DFT (r2SCAN) gives the (100) surface of ZnInNO in Pca21 (14.7 Å film) a calculated Eg^dir of 0.658 eV.

DFT (r2SCAN) predicts that a substitutional Bi impurity at the Ge site (site 1 of 5) in C1 Ge5 Si3 Sn3 in Cm (1 in 15) has a substitutional energy of 1.50 eV.

vdW-DF-cx predicts that the (100) surface of Ag2 Ba1 Se2 Si1 Te2 in C2 (14.7 Å film) (remark: doubtful: the cells may differ in a second way, such as a distortion that only some of them made, so their differences needn't come from the stated change) has an ionization potential of 5.03 eV.

PET-MAD-S 1.6 (machine-learned potential) gives ordered Zr0.625Ti0.375Se in Cm a formation energy from the elements of -1.37 eV atom⁻¹.